| Compound | System | Theory | Remark | Result |
|---|---|---|---|---|
| amorphous In-Ga-Zn oxide (In:Ga:Zn = 3:2:1) | Zn atom (bonded to 5 O; 3.72 Å from the defect) at an O vacancy holding one H (charge -1; as H on metal; the missing O was bonded to 2 In, 1 Ga and 1 Zn; nearest metals Ga at 1.6 Å, In at 2.1 Å, In at 2.2 Å, Zn at 2.9 Å and Zn at 3.0 Å) | r2SCAN | such values missed their lab check; a learned potential made the glass; it may ionize in a larger cell; metals trap two of the electrons, and in HSE06 such forms are almost never as stable as charge +1 | ⁶⁷Zn C_Q 6.6 MHz; asymmetry ηQ of the quadrupole coupling tensor 0.46 |
| pyridine adsorbed on fluorinated α-Al2O3(0001), with 5.1 terminal F and 5.1 bridging F per nm² | non-dissociative adsorption, θ = 0.73 nm⁻² | r2SCAN+rVV10 | not checked against measurements; a bond of the surface opens | Ead (negative values indicate attraction to the surface) -1.94 eV |
| bare Pt(111) | C atom (in C2H6Si; bonded to 3 H and Si; one of 2 alike) of the adsorbed product of the step SiMe3* → SiMe2* + Me* (earlier: SiMe3(NMe2) dissociates at its bond to NMe2), coverage 0.94 per nm² | RPBE ΔSCF on r2SCAN+rVV10 geometries | its lab check passed, but had no case like this; the program warned about the relaxation's electronic state; the product may have lower forms | BE(C 1s) relative to the Fermi edge with single-line experimental calibration 283.53 eV |
| (110) surface of silicon with every outermost atom terminated by a single fluorine atom | etch step (*Si)(*SiF)2SiF + F2(g) → (*Si)(*SiF)SiF2 + *SiF2 (F2 breaking the Si-Si chain bond), simulation box with 1.25 nm² in-plane area | HSE06-D3(BJ)//r2SCAN+rVV10 with a ωB97M-V cluster correction | r2SCAN+rVV10 missed its lab check on barriers; a lower path may exist; for an etchant aimed at that atom, though a free one may go elsewhere; the molecule's second half may instead land elsewhere or escape | ΔE‡_rev 7.39 eV |